| Formula | Space group | Method | Mean atomic volume [A^3/atom] |
|---|---|---|---|
| SrPt5As2 | Immm | r2SCAN meta-GGA | 18.1 |
| MgPt6Ga8 | R-3 | r2SCAN meta-GGA | 16.5 |
| monoclinic Ba2ScNpS6 | P21/c | r²SCAN+rVV10 | 25.6 |
| AuRh5Se8 | F-43m | r2SCAN meta-GGA | 20.3 |
| cubic ScZrFe4 | F-43m | r2SCAN meta-GGA | 14.7 |
| hexagonal FeCo3 | P63/mmc | r2SCAN meta-GGA | 11.1 |
| trigonal KAu3SeS | P3m1 | r²SCAN+rVV10 | 26.1 |
| CeGdSbI2 | P3m1 | r²SCAN+rVV10 | 36.8 |
| hexagonal CrNb3Te6 | P6322 | r²SCAN+rVV10 | 24.8 |
| orthorhombic Cr3Ta8O24 | Imm2 | r²SCAN+U | 11.7 |
| tetragonal In2BiSb | P-4m2 | r²SCAN+rVV10 | 36.2 |
| orthorhombic Sc4GaGeN | Cmcm | r2SCAN meta-GGA | 18.5 |
| hexagonal C9H9BN6O3 | P63/m | r²SCAN+rVV10 | 9.5 |
| RhIrB | P21/m | r2SCAN meta-GGA | 11.8 |
| cubic Ru2TaIn | Fm-3m | r2SCAN meta-GGA | 15.8 |
| tetragonal TmCo2Si2 | I4/mmm | r2SCAN meta-GGA | 14.1 |